Calculated properties

PBEsol gives the band of the bend of OH bonded to Hf and Si (one mode per cell) at the reacting site after the step O-HfCl3* + H2Se → O-HfCl2(SeH)* + HCl (earlier: HfCl4 binds at O-H and loses Cl as HCl) on Q³ α-cristobalite SiO2(101) surface (4.9 SiOH nm⁻²) (1.6 nm² cell) (remark: not checked against measurements; the product may have lower forms) an I_IR per cell (E ⊥ surface) of 79 km/mol.